Crystal & Symmetry & Functional & E_f [eV per atom] \\
\hline
EuSrCs₂Sb₂ & P-4m2 & r2SCAN+rVV10 & -0.98 \\